First-principles data

Calculations on Li2PbPBi (P4mm) with PET-MAD-S 1.6 (machine-learned potential) yield an average volume per atom of 24.7 A^3/atom. Calculations on wurtzite-derived orthorhombic ZnSnN2 (Pna21) with DFT-r2SCAN yield an average volume per atom of 13.5 A^3/atom.